VASP (PBEsol with hybrid band edges) predicts that GaP (dopant: Be, doping density: 10^19/cm³, growth: 900 °C at anion share 0.5) (remark: in holes, at the solubility limit) has a log10 of the doping limit per cm³ of 19.21.
r2SCAN gives BaPtP (space group P2_13) a formation energy of -1.26 eV per atom.